DFT results

Within LAK on r²SCAN geometries, an O atom (bonded to 2 In and 1 Zn; 2.72 Å from the defect) at an O vacancy holding two H (charge 0; as two H on metals; the missing O was bonded to 2 In, 1 Ga and 1 Zn; nearest metals In at 2.0 Å, In at 2.2 Å, Ga at 2.3 Å, Zn at 2.8 Å and Ga at 3.3 Å) in amorphous In-Ga-Zn oxide (In:Ga:Zn = 3:1:2) (remark: such values missed their lab check; a learned potential made the glass; includes a lasting rearrangement of the glass) is found to have a ¹⁷O quadrupolar coupling constant C_Q of 4.28 MHz. Within PBE0-D3(BJ)//ωB97X-D3(BJ), the reactant complex of the gas-phase protolysis Ti(CH3CH(CH3)O)4 + HCl → Ti(CH3CH(CH3)O)3Cl + CH3CH(CH3)OH (singlet) (remark: not checked against measurements) is found to have an enthalpy relative to the separated reactants at 298 K of -40.7 kJ mol⁻¹.